Hf2NbCN2 (#25), O on the N site (O_N) (site 3 of 4), O doping level: 25% by DFT (PBEsol) (remark: doubtful: the average over energy may be far from the value at the Fermi level itself, and can even change the other way) -> density of states N(E) averaged over approximately E_F ± 0.4 eV 0.319 states/eV per atom
delta-molybdenum mononitride (#186), neutral Mo monovacancy (V_Mo) (site 2 of 2), supercell of 32 atoms by DFT (PBE) -> density of states N(E) averaged over approximately E_F ± 0.4 eV 0.447 states/eV per atom